Formula	Space group	Case	Theory	Remark	Result
TbSF	P4/nmm	$\mathrm{N_{S}}$	r²SCAN with HSE06 band edges	-	unpaired electron number in the q = +2 state 1; unpaired electron number in the q = +1 state 0.00; unpaired electron number in the q = -1 state 0.00
Li6NBr3	Ibca	interstitial Br	r²SCAN with HSE06 band edges	-	unpaired electron number in the q = +1 state 0.00; unpaired electron number in the q = 0 state 1; unpaired electron number in the q = -1 state 0.00
CaAl$_2$O(BO$_3$)$_2$	R$\bar{3}$c	$\mathrm{V_{O}}$, on the 6a site, fractional coordinates 0, 0, 0.25	r²SCAN with HSE06 band edges	further charges may be stable	unpaired electron number in the q = +2 state 0.00; unpaired electron number in the q = +1 state 1; unpaired electron number in the q = 0 state 0.00
zinc-blende GaAs	F-43m	interstitial Pt	r²SCAN with HSE06 band edges	further charges may be stable	unpaired electron number in the q = +1 state 1; unpaired electron number in the q = 0 state 0.00
MgHgSn2As4	I-4	Mn on Sn's site, site 2b at 0 0 0.5	r²SCAN+rVV10 with HSE06 band edges	further charges may be stable	unpaired electron number in the q = 0 state 3; unpaired electron number in the q = -1 state 4
corundum-type indium oxide	-	$\mathrm{O_{i}}$	r²SCAN with HSE06 band edges	-	unpaired electron number in the q = +2 state 2; unpaired electron number in the q = +1 state 1; unpaired electron number in the q = 0 state 0.00
lithium oxide	Fm$\bar{3}$m	$\mathrm{N_{O}}$	r²SCAN with HSE06 band edges	-	unpaired electron number in the q = +1 state 2; unpaired electron number in the q = 0 state 1; unpaired electron number in the q = -1 state 0.00
Sm$_3$Au$_3$Bi$_4$	I$\bar{4}$3d	$\mathrm{Bi_{i}}$	r²SCAN+rVV10 with HSE06 band edges	-	unpaired electron number in the q = +3 state 0.00; unpaired electron number in the q = +2 state 1; unpaired electron number in the q = +1 state 0.00
barium yttrium tantalate	Fm$\bar{3}$m	$\mathrm{V_{Ta}}$	r²SCAN with HSE06 band edges	The perfect crystal gains by a distortion that a defect or a carrier set off in another calculation, so it is probably unstable at 0 K, and these numbers are for the undistorted form	unpaired electron number in the q = +3 state 2; unpaired electron number in the q = +2 state 1; unpaired electron number in the q = -1 state 0.00; unpaired electron number in the q = -3 state 0.00; unpaired electron number in the q = -4 state 1; unpaired electron number in the q = -5 state 0.00
Pb$_3$GeO$_5$	P2$_1$	$\mathrm{Bi_{Pb}}$, on the 2a site, fractional coordinates 0.48, 0.25, 0.05	r²SCAN with HSE06 band edges	-	unpaired electron number in the q = +1 state 0.00; unpaired electron number in the q = 0 state 1; unpaired electron number in the q = -1 state 0.00
La3AgSiS7	P63	Ag on La's site	r²SCAN with HSE06 band edges	-	unpaired electron number in the q = 0 state 0.00; unpaired electron number in the q = -1 state 1; unpaired electron number in the q = -2 state 0.00
Pb$_2$B$_2$O$_5$	P1	$\mathrm{N_{O}}$, on the 1a site, fractional coordinates 0.3, 0.27, 0.84	r²SCAN with HSE06 band edges	-	unpaired electron number in the q = +2 state 1; unpaired electron number in the q = +1 state 0.00; unpaired electron number in the q = 0 state 1; unpaired electron number in the q = -1 state 0.00
Ba2CaMoO6	Fm-3m	O vacancy	r²SCAN with HSE06 band edges	further charges may be stable; The perfect crystal gains by a distortion that a defect or a carrier set off in another calculation, so it is probably unstable at 0 K, and these numbers are for the undistorted form	unpaired electron number in the q = +2 state 0.00; unpaired electron number in the q = +1 state 1
Li3BN2	P21/c	Si on B's site	r²SCAN with HSE06 band edges	-	unpaired electron number in the q = +1 state 0.00; unpaired electron number in the q = -1 state 0.00; unpaired electron number in the q = -2 state 1
BaLa$_2$PtO$_5$	P4/mbm	$\mathrm{N_{O}}$, 8k site at (0.36, 0.86, 0.25)	r²SCAN with HSE06 band edges	-	unpaired electron number in the q = +1 state 2; unpaired electron number in the q = 0 state 1; unpaired electron number in the q = -1 state 0.00
BaNbSbO6	P-31c	F on O's site	r²SCAN with HSE06 band edges	-	unpaired electron number in the q = +1 state 0.00; unpaired electron number in the q = 0 state 1; unpaired electron number in the q = -1 state 0.00
ZrTiS4	C2/m	S vacancy, site 4i at 0.12 0 0.77	r²SCAN+rVV10 with HSE06 band edges	further charges may be stable	unpaired electron number in the q = +2 state 0.00; unpaired electron number in the q = +1 state 1
Lu$_6$WO$_{12}$	R$\bar{3}$	$\mathrm{H_{i}}$	r²SCAN with HSE06 band edges	-	unpaired electron number in the q = +1 state 0.00; unpaired electron number in the q = 0 state 1; unpaired electron number in the q = -1 state 0.00
ZnSnAsP	I2$_1$2$_1$2$_1$	$\mathrm{V_{P}}$	r²SCAN with HSE06 band edges	further charges may be stable	unpaired electron number in the q = 0 state 1; unpaired electron number in the q = -1 state 0.00
CsNaTe	P4/nmm	$\mathrm{Na_{Cs}}$	r²SCAN+rVV10 with HSE06 band edges	-	unpaired electron number in the q = +1 state 1; unpaired electron number in the q = 0 state 0.00
Zr3Sn2Se8	C2/m	Sb on Sn's site	r²SCAN+rVV10 with HSE06 band edges	-	unpaired electron number in the q = +1 state 0.00; unpaired electron number in the q = 0 state 1
Ca$_2$ZrO$_4$	Pbam	$\mathrm{Co_{Zr}}$	r²SCAN with HSE06 band edges	further charges may be stable	unpaired electron number in the q = +1 state 2; unpaired electron number in the q = -1 state 4; unpaired electron number in the q = -2 state 3; unpaired electron number in the q = -3 state 2
ceria (CeO$_2$)	Fm$\bar{3}$m	$\mathrm{Y_{Ce}}$	r²SCAN with HSE06 band edges	further charges may be stable	unpaired electron number in the q = +2 state 1; unpaired electron number in the q = +1 state 0.00; unpaired electron number in the q = -1 state 0.00
Bi$_3$InMo$_2$O$_{12}$	C2/c	$\mathrm{H_{i}}$	r²SCAN with HSE06 band edges	-	unpaired electron number in the q = +1 state 0.00; unpaired electron number in the q = 0 state 1; unpaired electron number in the q = -1 state 0.00